Simulation summary

the first intermediate in the aqueous cleavage of the Si-O bond of SiF3-OSi(OH)3 (a cluster model of SiO2) by water, 4 further explicit waters, in pure water, associative path; at this point: adduct
functional: ωB97M-V/SMD//B3LYP-D4
Si-O Wiberg bond order (bond to the leaving group): 0.70
intrinsic atomic orbital charge on the central Si: 2.05 e
intrinsic atomic orbital charge on the leaving O: -1.03 e

third transition state in the aqueous cleavage of the Si-O bond of Si(OSiH3)(OH)F-OSiH3 (a cluster model of SiO2) by HF with HCl, 3 further explicit waters, etchant at 1 mol/L, its parts already together, associative path; at this point: Si-O breaks
functional: ωB97M-V/SMD//B3LYP-D4
Si-O Wiberg bond order (bond to the leaving group): 0.23
intrinsic atomic orbital charge on the central Si: 2.00 e
intrinsic atomic orbital charge on the leaving O: -0.85 e

second transition state in the aqueous cleavage of the Si-O bond of Si(CH=CH2)(CH3)2-OSiH3 (a cluster model of a silylated oxide or low-k film) by F⁻, 3 further explicit waters, etchant at 1 mol/L, associative path; at this point: Si-O breaks
functional: ωB97M-V/SMD//B3LYP-D4
Si-O Wiberg bond order (bond to the leaving group): 0.20
intrinsic atomic orbital charge on the central Si: 1.57 e
intrinsic atomic orbital charge on the leaving O: -1.02 e

second reaction intermediate (IM2) in the aqueous-phase Si–O scission of the SiO2 model cluster Si(OH)2F-OSiH3 by H3PO4, 6 further explicit waters, etchant at 1 mol/L, associative path; at this point: adduct
functional: ωB97M-V/SMD//B3LYP-D4
Si-O Wiberg bond order (bond to the leaving group): 0.34
intrinsic atomic orbital charge on the central Si: 1.93 e
intrinsic atomic orbital charge on the leaving O: -0.85 e